Q: What does PBEsol ΔSCF on r²SCAN+rVV10 geometries give for a C atom (in C7H6O; bonded to 3 C) of reacted benzaldehyde (turned into C8H9O (with CH3 from the slab, on Si)) on amorphous SiO2 with 4.1 Si-CH3 per nm² (coverage 0.69 per nm²) (remark: not checked against measurements; one small patch, and a learned potential made the glass; other products may be lower)?
A: The core-level C 1s binding-energy shift (relative to C bonded to 3 C in gaseous benzaldehyde) is -1.61 eV.